Simulation summary

crystal, space group, system, method, result
hafnium tin oxide (HfSn3O8), "P2/m, #10", biaxially strained by +1.2% in the (001) plane, DFT-PBEsol, maximum first-shell Hf–neighbour separation r_max 2.081 Å; εzz (z normal to the (001) plane) -1.552 %
HfSnO4, P21/c, +3% uniaxial strain along [001], DFT-PBEsol, maximum first-shell Hf–neighbour separation r_max 2.085 Å; strain averaged over the two transverse directions -1.064 %
Hf2Zr3N5, C2/m, +2.4% biaxial strain in the (010) plane, DFT-PBEsol, maximum first-shell Hf–neighbour separation r_max 2.297 Å; εzz (z normal to the (010) plane) -1.671 %
ordered Hf0.25Zr0.75O2, "Pmm2, #25", +2% strain applied along the [010] axis, DFT-PBEsol, maximum first-shell Hf–neighbour separation r_max 2.079 Å; strain averaged over the two transverse directions -0.639 %
ordered Hf0.5Zr0.5O2, "Pmmn, #59", biaxially strained by +1.6% in the (001) plane, DFT (LDA), maximum first-shell Hf–neighbour separation r_max 2.337 Å; εzz (z normal to the (001) plane) -0.619 %
Hf2CSi, "Pmmn, #59", -, DFT-r2SCAN, maximum first-shell Hf–neighbour separation r_max 2.270 Å
hafnium tin sulfide (HfSnS4), "C2/m, #12", -1.2% strain applied along the [001] axis, PBE+D3(BJ), maximum first-shell Hf–neighbour separation r_max 2.574 Å; strain averaged over the two transverse directions 0.307 %
hafnium tin chloride (HfSnCl8), "P2, #3", -3% strain applied along the [100] axis, PBE+D3(BJ), maximum first-shell Hf–neighbour separation r_max 2.664 Å; strain averaged over the two transverse directions 0.962 %
hafnium platinum silicide (HfPtSi), "Pnma, #62", biaxially strained by +1.2% in the (001) plane, DFT-PBEsol, maximum first-shell Hf–neighbour separation r_max 3.471 Å; εzz (z normal to the (001) plane) -0.832 %
HfZr6CN6, "Cm, #8", biaxially strained by +0.75% in the (100) plane, DFT (LDA), maximum first-shell Hf–neighbour separation r_max 2.284 Å; εzz (z normal to the (100) plane) -0.420 %
hafnium zirconium titanium oxide (HfZrTi2O8), "C2/m, #12", biaxially strained by +0.5% in the (100) plane, DFT-r2SCAN, maximum first-shell Hf–neighbour separation r_max 2.091 Å; εzz (z normal to the (100) plane) -0.621 %
Hf2TiVO8, P2, +1.2% uniaxial strain along [010], DFT-PBEsol, maximum first-shell Hf–neighbour separation r_max 2.090 Å; strain averaged over the two transverse directions -0.514 %
hafnium platinum sulfide (HfPtS4), "P2/m, #10", biaxially strained by -1.5% in the (100) plane, r2SCAN+D3(BJ), maximum first-shell Hf–neighbour separation r_max 2.519 Å; εzz (z normal to the (100) plane) 1.264 %
hafnium tungsten oxide (HfWO4), "Pmn2_1, #31", -, DFT-PBE, maximum first-shell Hf–neighbour separation r_max 2.132 Å
hafnium zirconium titanium oxide (Hf2ZrTiO8), "Pm, #6", biaxially strained by +3% in the (001) plane, DFT-PBEsol, maximum first-shell Hf–neighbour separation r_max 2.391 Å; εzz (z normal to the (001) plane) -3.685 %
hafnium zirconium niobium nitride (HfZr2Nb2N5), "Cm, #8", -1.5% strain applied along the [010] axis, DFT-PBEsol, maximum first-shell Hf–neighbour separation r_max 2.292 Å; strain averaged over the two transverse directions 0.413 %